We ran DFT-LDA on the (010) surface plane of monoclinic SnCdO3 (P2_1/m) (9.8 Å thick) and found that its ionization potential is 6.03 eV.
We ran HSEsol on the (10-10) surface plane of hexagonal Ge5Si (P-62m) (d_slab = 11.9 Å, hydrogen termination) and found that its ionization potential is 4.70 eV.
When a 2D slab of alpha-SnO (P4/nmm) (thickness 1 layer) is calculated with rev-vdW-DF2, the ionization potential is 5.60 eV. Experimentally, SnO (P4/nmm) has an ionisation energy of 4.65 eV (film, p-type, measured in air, photoelectron spectroscopy in air).
We ran rev-vdW-DF2 on the (100) surface plane of tetragonal ordered Cd0.4Hg0.4Zn0.2S (I-4m2) (8.1 Å thick) and found that its ionization potential is 5.87 eV.
We ran HISS on the (001) surface plane of monoclinic Bi2O2Se (C2/c) (11.5 Å thick) and found that its ionization potential is 6.92 eV. When Bi2O2Se (I4/mmm) is measured, the ionisation energy is 5.1 eV (n-type, valence band level).
We ran r²SCAN on the (010) surface of CaAg2GeF8 (Cmmm) (3.8 Å film) and found that its ionization potential is 6.61 eV.
When the (010) surface plane of orthorhombic MgTe (Pmmn) (21.0 Å thick) is calculated with HSE, the ionization potential is 6.26 eV.
When the (001) surface plane of monoclinic NiSiO3 (C2/c) (9.7 Å thick) is calculated with r²SCAN (remark: doubtful: the cells may differ in a second way, such as a distortion that only some of them made, so their differences needn't come from the stated change), the ionization potential is 6.49 eV.
We ran mBEEF on the (001) surface plane of orthorhombic Ba5P4 (Cmce) (16.7 Å thick) and found that its ionization potential is 2.25 eV.
We ran r²SCAN on the (010) surface plane of orthorhombic BeRbCl3 (Cmc2_1) (6.9 Å thick) and found that its ionization potential is 7.09 eV.
When a slab cut parallel to the (100) plane of TiHf2Mg3N6 (film thickness ~13 Å, plane indexed on the ordered lattice, Zn replacing the outermost Mg atoms) is calculated with MS0, the ionization potential is 4.15 eV.
We ran GGA-PBEsol on a slab cut parallel to the (010) plane of InCaBr3 (around 14 Å in thickness) and found that its ionization potential is 5.65 eV.
When the (101) surface of LaTaO4 (I41/a) (9.7 Å film) is calculated with vdW-DF2, the ionization potential is 5.75 eV.
We ran HSEsol on the (100) surface of In4GaP3As2 (Imm2) (4.1 Å film) and found that its ionization potential is 5.82 eV.
We ran r²SCAN+D3(BJ)-ATM on the (100) surface of SnTaO3 (C2) (5.2 Å film) and found that its ionization potential is 5.74 eV.
We ran TASK on the (010) surface of ScNbO4 (C2/c) (10.5 Å film) (remark: doubtful: the cells may differ in a second way, such as a distortion that only some of them made, so their differences needn't come from the stated change) and found that its ionization potential is 6.76 eV.
When the (11-20) surface plane of rhombohedral AlZnSbTe (R3m) (8.7 Å thick) is calculated with HSE, the ionization potential is 5.48 eV.
When a 2D slab of SnTiHfS6 is calculated with GGA-PBEsol (remark: doubtful), the ionization potential is 6.37 eV.
When the (100) surface plane of monoclinic Pb4Mg3Se7 (C2/m) (8.3 Å thick) is calculated with HSE12, the ionization potential is 5.52 eV.
We ran r²SCAN+D3(BJ) on a sheet of TiSn2S6 (P-31m) (1 layer) and found that its ionization potential is 7.05 eV.
We ran HISS on the (010) surface plane of orthorhombic IrPTe (Pca2_1) (18.2 Å thick) and found that its ionization potential is 5.63 eV.
When the (11-20) surface of SrAg2Te2 (P-3m1) (13.9 Å film) is calculated with GGA-PBEsol, the ionization potential is 4.36 eV.
We ran TASK on a slab cut parallel to the (100) plane of Ba2OHI (film thickness ~12 Å, plane indexed on the ordered lattice, Pb replacing the outermost Ba atoms) and found that its ionization potential is 4.79 eV.
We ran GGA-PBEsol on Cl on the S site (next to 1 Cr and 2 In) in a sheet of CrInS3 (1-in-12 replacement) (remark: doubtful) and found that its ionization potential is 5.09 eV.
When the (100) surface plane of orthorhombic SnPbS2 (Pmmn) (8.2 Å thick) is calculated with TASK, the ionization potential is 4.45 eV.
When a sheet of MgSnSi2O6 (R3) (3 layers) is calculated with HSE06+D3 (remark: doubtful), the ionization potential is 3.25 eV.
When a 2D slab of monoclinic ordered WS1.5Se0.5 (Cm) (thickness 1 layer) is calculated with optB88-vdW (remark: doubtful), the ionization potential is 5.96 eV.
When a 2D slab of monoclinic YLiI4 (P2/m) (2-layer stack) is calculated with rev-vdW-DF2, the ionization potential is 6.47 eV.
When the (11-20) surface plane of rhombohedral Al4NP3 (R3m) (3.7 Å thick) is calculated with r²SCAN, the ionization potential is 6.14 eV.
When the (11-20) surface plane of trigonal NiMg2O3 (P-3m1) (6.0 Å thick) is calculated with HSE, the ionization potential is 5.25 eV.
We ran HSE on the (001) surface plane of orthorhombic PdRa2O3 (Immm) (20.2 Å thick) and found that its ionization potential is 2.85 eV.
When the (010) surface of Tl2Cu2HfS4 (C2/m) (5.6 Å film) is calculated with HSE, the ionization potential is 5.10 eV.